Simulation summary

* orthorhombic Ba₄RhSbO₈ (space group Cmmm): r2SCAN + spin-orbit coupling valence spin splitting 0.00 meV, valence spin splitting coefficient α 0.00 eV Å, conduction spin splitting 0.00 meV, conduction spin splitting coefficient α 0.00 eV Å